{"formula": "C1 Mo2 N2 Nb2", "sg": "Imm2, orthorhombic", "xc": "hybrid DFT (HSE06)", "calculated band-gap energy [eV]": 0.0}
{"formula": "ordered Mg0.2Zn0.8O", "sg": "Immm, orthorhombic", "case": "-1% (001) biaxial strain", "xc": "MS0", "calculated band-gap energy [eV]": 1.6, "experiment": "Mg0.2Zn0.8O (alloy, wurtzite, P63mc): optical gap = 3.75 eV (film, 300 K, nominal composition, Mg fraction 0.1725 by EDX, Tauc plot of absorption)"}
{"formula": "Ti2AlN", "sg": "P63/mmc", "case": "+0.8% uniaxial strain along [0001]", "xc": "DFT-LDA", "calculated band-gap energy [eV]": 0.0, "experiment": "unstrained Ti2AlN (MAX phase, P63/mmc): band gap = 0 eV (a metal, no gap)"}
{"formula": "c-boron nitride", "case": "biaxially strained by +2% in the (111) plane, cell otherwise fixed", "xc": "GW (G0W0 from PBE)", "calculated band-gap energy [eV]": 6.0, "experiment": "unstrained BN (zincblende, F-43m): band gap = 6.4 eV (300 K, indirect)"}
{"formula": "ordered Cd0.4Mg0.6Se", "sg": "I-4m2, tetragonal", "xc": "GW (G0W0 from HSE06)", "calculated band-gap energy [eV]": 3.0}
{"formula": "C6H2Cl2O4", "sg": "P21/c", "case": "at 1.5 GPa", "xc": "PBEsol+D3(BJ)", "calculated band-gap energy [eV]": 0.4}
{"formula": "O6 Sn1 Ta2", "sg": "C2/m, monoclinic", "xc": "r2SCAN+rVV10", "calculated band-gap energy [eV]": 2.4}
{"formula": "Cr1 Ni1 Sb2", "sg": "P63/mmc, hexagonal", "case": "lattice fixed to that of NiWSb2", "xc": "hybrid DFT (HSE06)", "calculated band-gap energy [eV]": 0.0}
{"formula": "Co1 Cu1 Pt1 Ti1", "sg": "Pmmm, orthorhombic", "case": "at 6 gigapascals", "xc": "DFT (PBEsol)", "calculated band-gap energy [eV]": 0.0}
{"formula": "H2 La2 S1 Te1", "sg": "P-3m1, trigonal", "case": "uniaxially strained by +3% along [1-100], zero transverse strain", "xc": "PBEsol+D3(BJ)", "calculated band-gap energy [eV]": 1.7}
{"formula": "In3 Nd3 Pt2", "sg": "P-62m, hexagonal", "xc": "DFT (PBEsol)", "calculated band-gap energy [eV]": 0.0}
{"formula": "Ga6AlBN4As4", "sg": "P1", "case": "-1.5% biaxial strain in the (001) plane", "xc": "hybrid DFT (HSE06)", "calculated band-gap energy [eV]": 0.3}
{"formula": "Cd1 Cr1 I1 O6", "sg": "P-31m, trigonal", "xc": "DFT (PBEsol)", "calculated band-gap energy [eV]": 0.0}
{"formula": "As1 Ga1 P2 Sb2", "sg": "Imm2, orthorhombic", "case": "lattice fixed to that of In2GaP2As", "xc": "WC", "calculated band-gap energy [eV]": 0.0}
{"formula": "F6 Rb1 U1", "sg": "R-3, rhombohedral", "xc": "hybrid DFT (HSE06)", "calculated band-gap energy [eV]": 4.4}
{"formula": "Pd2 Ta3", "sg": "I4/mmm, tetragonal", "case": "-3% (100) biaxial strain", "xc": "v2-sregTM", "calculated band-gap energy [eV]": 0.0}